{"compound": "wurtzite GaN", "space_group": "P63mc", "system": "Ca on Ga's site next to interstitial H, charge +1, spin 1/2, about C1 symmetry, nucleus: Ga with 4 N at 1.93 to 1.96 Å, 1.96 Å from the atom with the most spin", "method": "PBEsol on HSE06 geometries", "e²qQ/h for ⁶⁹Ga [MHz]": 13.1, "Voronoi spin population of the atom [electrons]": -0.001}